HSE06-D3(BJ)//r²SCAN+rVV10 predicts that the etch step (*O)SiF3 + H2O(g) → *OH + SiF3(OH)(g) (H2O breaking the last Si-O back bond; once the site has reacted with 1 HF) on α-quartz SiO2(0001) slab terminated with 9.7 fluorine atoms per nm² (lateral cell size: 1.44 nm²) (remark: one edge is a state of the slab's back) has a calculated gap between the highest occupied and lowest unoccupied levels of the thin slab before reaction, including surface states of 7.74 eV, a HOMO level of the slab before the etch step (E_vac = 0) of -10.19 eV, a vacuum-referenced lowest unoccupied eigenvalue of the slab prior to the step of -2.46 eV, a calculated electronic gap of the thin slab model at the TS geometry, counting surface states of 7.63 eV, a calculated electronic band gap of the thin slab model at the end of the step, including surface states, with any evolved gas removed of 7.43 eV and a highest occupied orbital energy ε_HOMO of the slab relative to E_vac (post-step, any volatile product removed) of -9.88 eV.